Computed values

With DFT-r2SCAN, we obtain for Li$_{4}$MnPu$_{3}$Se$_{8}$ (lithium manganese plutonium selenide) [R$\bar{3}$m, rhombohedral] a magnetisation μ$_{0M}$ of 0.60 T and a P(E$_{F}$) of 100 %.
Calculations on Ti5TaAl4 [P4/mmm] with DFT-r2SCAN yield a magnetisation μ$_{0M}$ of 0.077 T and a P(E$_{F}$) of 10 %.
With DFT-r2SCAN, we obtain for Na15Pb4 [I-43d] a magnetisation μ$_{0M}$ of 0.014 T and a P(E$_{F}$) of -36 %.
Calculations on VGe$_{2}$ (vanadium digermanide) [Fddd, orthorhombic] with DFT-r2SCAN yield a magnetisation μ$_{0M}$ of 0.045 T and a P(E$_{F}$) of 1 %.
Calculations on Na$_{2}$CoMn$_{2}$S$_{6}$ (sodium cobalt manganese sulfide) [C2/m, monoclinic] with DFT-r2SCAN yield a magnetisation μ$_{0M}$ of 0.40 T and a P(E$_{F}$) of 100 %.
Calculations on Li4Cu3O6 [Cm] with DFT-r2SCAN yield a magnetisation μ$_{0M}$ of 0.089 T and a P(E$_{F}$) of 100 %.
Calculations on the V-Cr-Mn compound VCrMn$_{2}$ [Fm$\bar{3}$m, cubic] with DFT-r2SCAN yield a magnetisation μ$_{0M}$ of 0.21 T and a P(E$_{F}$) of 99 %.
With r²SCAN+U, we obtain for VO(SeO3) [P21/c] a magnetisation μ$_{0M}$ of 0.15 T.
Calculations on Ba3Ag4Ga2 [C2/m] with DFT-r2SCAN yield a magnetisation μ$_{0M}$ of 0.047 T and a P(E$_{F}$) of 1 %.
With DFT-r2SCAN, we obtain for the V-Fe-Ru compound V$_{6}$FeRu$_{5}$ [Immm, orthorhombic] a magnetisation μ$_{0M}$ of 0.066 T and a P(E$_{F}$) of 50 %.
Calculations on the Sc-Ag-Ga compound Sc$_{3}$AgGa [Cmcm, orthorhombic] with DFT-r2SCAN yield a magnetisation μ$_{0M}$ of 0.17 T and a P(E$_{F}$) of 38 %.
Calculations on Ca$_{2}$LaInN (calcium lanthanum indium nitride) [P4/mmm, tetragonal] with r²SCAN+rVV10 yield a magnetisation μ$_{0M}$ of 0.057 T and a P(E$_{F}$) of -47 %.